DFT results

We ran r2SCAN+rVV10 on the cesium lanthanum bismuth oxide Cs3LaBi2O6 in P-3m1, no. 164 and found that its κL along the highest-κ direction at room temperature (r2SCAN, BTE) is 2.36 W/m-K.

When the indium gallium antimonide In3GaSb4 in P-43m, no. 215 is calculated with r2SCAN+rVV10, the κL along the highest-κ direction at room temperature (r2SCAN, BTE) is 11.78 W/m-K.